formula; symmetry; method; Bader partial charge averaged over Cu sites [e]; Bader partial charge averaged over Mn sites [e]; Bader partial charge averaged over Ge sites [e]; Bader partial charge averaged over Te sites [e]; Bader partial charge averaged over S sites [e]
Cu2MnGeTe2S2; No. 5; DFT-r2SCAN; 0.40; 1.09; 0.85; -0.45; -0.92